HSE06 without dispersion (on r2SCAN+D4's structures) gives hexagonal AlGaSeTe (P63mc, #186) (scheme: MBD-FI, parts: layers) an exfoliation energy E_exf at the HSE06 level with no vdW term of -1.0 meV/Å².